First-principles data

An ordered monolayer of the phosphonic acid C12H27O3P (R-PO(OH)2 → RPO3* + H2, R = dodecyl) on clean nickel (111) surface (1-molecule cell, 4.81 molecules/nm²) was studied in BEEF-vdW on rev-vdW-DF2 geometries (remark: not checked against measurements; uncertain by about 0.2 μB), where its change in the ferromagnetic slab's spin moment on coating equals 0.7 μB per molecule.